Simulation summary

Co$_2$Pt$_2$Cu$_3$ intermetallic (space group R3m) was studied in MACE-MPA-0 (machine-learned potential), where its bulk modulus equals 178 GPa.
Pt2ZnAl2 (space group P-3m1) (at 8 GPa) was studied in r2SCAN+SOC, where its volume equals 15.2 Å³/atom.